Formula; Space group; System; Theory; Remark; Result
tetragonal hafnium dioxide; -; palladium incorporated on the hafnium sublattice; DFT-r2SCAN; this charge state isn't settled; "d_NN(Pd–O) at q = -2 1.97 angstrom; displacement of Pd from the lattice site in charge state -2 0.99 angstrom; d_NN(Pd–O) at q = -3 2.08 angstrom; displacement of Pd from the lattice site in charge state -3 0.96 angstrom; d_NN(Pd–O) at q = -4 2.11 angstrom; displacement of Pd from the lattice site in charge state -4 0.97 angstrom"
α-Al2O3; R-3c; interstitial Pd; DFT-r2SCAN; the guest may have taken a host atom's site; "d_NN(Pd–O) at q = +4 1.95 angstrom; d_NN(Pd–O) at q = +3 1.97 angstrom"
bixbyite indium sesquioxide; Ia3̄, cubic; palladium in an interstitial position; DFT-HSE06; -; "d_NN(Pd–O) at q = +4 2.01 angstrom; d_NN(Pd–O) at q = +3 2.03 angstrom; d_NN(Pd–O) at q = +2 2.21 angstrom; d_NN(Pd–O) at q = +1 2.22 angstrom; d_NN(Pd–O) at q = 0 2.04 angstrom"
corundum-type gallia; -; palladium incorporated on the gallium sublattice; DFT-r2SCAN; this charge state isn't settled; "d_NN(Pd–O) at q = +2 1.98 angstrom; displacement of Pd from the lattice site in charge state +2 0.15 angstrom"
magnesium monoxide (MgO); -; palladium incorporated on the magnesium sublattice; DD-RSH-CAM; -; "d_NN(Pd–O) at q = -1 2.24 angstrom; displacement of Pd from the lattice site in charge state -1 0.00 angstrom; d_NN(Pd–O) at q = -2 2.25 angstrom; displacement of Pd from the lattice site in charge state -2 0.23 angstrom"
zirconium oxide (ZrO₂); P4₂/nmc, tetragonal; palladium incorporated on the zirconium sublattice; DFT-r2SCAN; -; "d_NN(Pd–O) at q = -2 1.95 angstrom; displacement of Pd from the lattice site in charge state -2 1.05 angstrom; d_NN(Pd–O) at q = -3 2.07 angstrom; displacement of Pd from the lattice site in charge state -3 1.01 angstrom; d_NN(Pd–O) at q = -4 2.01 angstrom; displacement of Pd from the lattice site in charge state -4 1.13 angstrom"
α-quartz SiO2; P3221; interstitial Pd; DFT-r2SCAN; -; "d_NN(Pd–O) at q = +2 2.13 angstrom; d_NN(Pd–O) at q = +1 2.13 angstrom; d_NN(Pd–O) at q = 0 2.07 angstrom; d_NN(Pd–Si) at q = -1 2.27 angstrom; d_NN(Pd–Si) at q = -2 2.28 angstrom"
sinoite (disilicon dinitride oxide); -; palladium incorporated on the silicon sublattice; DFT-r2SCAN; this charge state isn't settled; "d_NN(Pd–O) at q = 0 1.95 angstrom; displacement of Pd from the lattice site in charge state 0 0.37 angstrom; d_NN(Pd–N) at q = -2 1.97 angstrom; displacement of Pd from the lattice site in charge state -2 0.57 angstrom"
orthorhombic perovskite lead zirconium oxide; Pbam, orthorhombic; palladium in an interstitial position; DFT-HSE06; this charge state isn't settled; "d_NN(Pd–O) at q = +4 2.01 angstrom; d_NN(Pd–O) at q = +3 2.01 angstrom; d_NN(Pd–O) at q = +2 2.02 angstrom; d_NN(Pd–O) at q = +1 2.12 angstrom; d_NN(Pd–O) at q = 0 2.09 angstrom; d_NN(Pd–O) at q = -2 2.30 angstrom"